First-principles data

crystal, symmetry, case, functional, remark, result
Cr3Co6In2Ga, Immm, -, vdW-DF-cx, -, magnetic moment 0.77 μB/atom
ordered Mo0.25W0.75O2, Pm-3m, -, PBEsol+SOC, "doubtful: a missing or small moment may come from starting with too little spin, or none", largest spin moment on one atom 0.001 μB
NaH2N, P-421m, -1% biaxial strain in the (001) plane, PET-OMat-S+D3(BJ) (machine-learned potential), -, "energy relative to the unstrained cell 0.405 meV/atom; mean in-plane stress, positive in tension -0.694 GPa"
Ti2GaN, R-3m, +0.75% shear strain between [1-100] and [0001], DFT (r2SCAN), -, density of states within about 0.2 eV of the Fermi level 0.404 states/eV per atom; mean Fermi velocity 3.558 10⁵ m/s; energy relative to the unstrained cell 0.230 meV/atom; shear stress 0.761 GPa